C11b Cr2Al (I4/mmm)
functional: optB86b-vdW
volume: 12 Å3/atom

C1 N2 Nb1 Ru2 (Amm2)
functional: r2SCAN
volume: 10 Å3/atom

Al2 Ga4 In1 P4 Sb3 (Cm)
functional: PBEsol
volume: 24 Å3/atom

BeZnTe2 (P-4m2)
functional: r2SCAN
volume: 26 Å3/atom